First-principles data

ordered Hf0.5Zr0.5O2 (P-1, #2), point defect Cr_i, chemically ordered alloy
functional: DD-RSH-CAM
shortest Cr–O bond length, q = -3: 1.94 Å

YAG (Y3Al5O12) (Ia-3d, #230), point defect Cr_Al, Wyckoff 16a site, 6-fold coordinated by O, mean neighbour distance 1.92 Å
functional: r2SCAN
shortest Cr–O bond length, q = 0: 1.99 Å
distance of the Cr atom from the lattice site, charge 0: 0.00 Å
shortest Cr–O bond length, q = -1: 2.04 Å
distance of the Cr atom from the lattice site, charge -1: 0.00 Å